Crystal  Case  Functional  Remark  E(0/-1) − E<sub>V</sub> in terms of the 4H-SiC valence band edge [eV]  E(0/-2) − E<sub>V</sub> in terms of the 4H-SiC valence band edge [eV]
O vacancy with added NH near the interface of SiO2 on the polar faces of 4H-SiC  0.7 Å into the amorphous SiO2 from interface 2, the C face, (000-1), of 4H-SiC against SiO2  DFT (r2SCAN)  one site in one model; one charge is only metastable; its rebonding leaves an atom further out short of a bond; the same calculation in HSE06 missed its lab check  3.71  3.16